Simulation summary

r2SCAN predicts that Zr5Ir2 (C2/c) has a nearest neighbours (Zr–Ir) of 2.65 Å.
r2SCAN predicts that monoclinic La4NiTe (P21/m) has an energy of formation of -0.6 eV/atom.
r²SCAN+rVV10 predicts that orthorhombic Mg5BiSb2 (Immm) has a quadrupole coupling size (Sb) of 152 MHz and a highest NQR line (Sb) of 44.3 MHz.
r²SCAN+rVV10 gives monoclinic C14H15BrO (P21) an elastic constant (C11) of 16.1 GPa, an elastic constant (C12) of 7.1 GPa, an elastic constant (C13) of 10.5 GPa, an elastic constant (C22) of 19.6 GPa, an elastic constant (C23) of 9.7 GPa and an elastic constant (C33) of 30.6 GPa.
r2SCAN gives tetragonal SrAu6Zn (P4/mmm) a plasma frequency of 5.24 eV, a rms Fermi velocity of 8.04 ×10⁵ m/s, a resistivity times mean free path of 15.6 ×10⁻¹⁶ Ω m², a lowest plasma frequency of 5.21 eV, a highest plasma frequency of 5.26 eV and a resistivity times mean free path along best axis of 14.4 ×10⁻¹⁶ Ω m².
r2SCAN gives orthorhombic Pb2PtO6 (Pnnm) a field gradient Vzz (Pb) of 10.1 ×10²¹ V/m² and a field gradient's asymmetry (Pb) of 0.70.
r2SCAN predicts that tetragonal rhodium orthovanadate (I41md) has a gap slope with pressure of -5.9 meV/GPa, a calculated gap slope with log volume of 1.43 eV, a calculated least direct gap slope with log volume of 1.62 eV and a hydrostatic bulk modulus of 241 GPa.
r2SCAN predicts that rhombohedral Bi6UO12 (R-3) has an electrons per atom (filled shells, U 5f) of 2.4, a band centre from the valence band top (filled shells, U 5f) of -2.05 eV, an electrons per atom (filled shells, O 2p) of 4.9 and a band centre from the valence band top (filled shells, O 2p) of -2.32 eV.
r²SCAN+U predicts that trigonal PbInPuCl6 (P-31c) has a site moments (Pu) of 4.72 μB.
r2SCAN predicts that orthorhombic VNiRuPt (Pmmm) has an elastic constant (C11) of 322 GPa, an elastic constant (C12) of 192 GPa, an elastic constant (C13) of 156 GPa, an elastic constant (C22) of 334 GPa, an elastic constant (C23) of 144 GPa and an elastic constant (C33) of 387 GPa.
r²SCAN+rVV10 gives trigonal LiInHfCl6 (P-31c) an electrons per atom (filled shells, In 5s) of 1.9, a band centre from the valence band top (filled shells, In 5s) of -1.91 eV, an electrons per atom (filled shells, In 5p) of 0.7, an electrons per atom (filled shells, Hf 5d) of 2.4, an electrons per atom (filled shells, Cl 3p) of 5.4 and a band centre from the valence band top (filled shells, Cl 3p) of -3.09 eV.
r²SCAN+rVV10 gives monoclinic C4H12I4PtS2 (P21/c) a mean Bader basin volume (Pt) of 18.1 Å³, a mean Bader basin volume (C) of 10.4 Å³, a mean Bader basin volume (H) of 6.1 Å³, a mean Bader basin volume (S) of 18.6 Å³ and a mean Bader basin volume (I) of 44.0 Å³.
r2SCAN gives orthorhombic SrPd6Pt6 (Immm) a resistivity times mean free path along worst axis of 13.2 ×10⁻¹⁶ Ω m².
r2SCAN predicts that orthorhombic FeRu5Ga6 (Immm) has a mean Bader charge (Fe) of 0.38 e, a mean Bader charge (Ru) of -0.65 e and a mean Bader charge (Ga) of 0.48 e.
r2SCAN predicts that Y3CBi (Cmmm) has a mean Bader basin volume (Y) of 18.6 Å³, a mean Bader basin volume (C) of 19.7 Å³ and a mean Bader basin volume (Bi) of 46.1 Å³.
r²SCAN+rVV10 predicts that rhombohedral Ba2SrZn2Ga2 (R-3m) has an electrons per atom (filled shells, Ga 4p) of 3.5 and a band centre from the Fermi level (filled shells, Ga 4p) of -1.53 eV.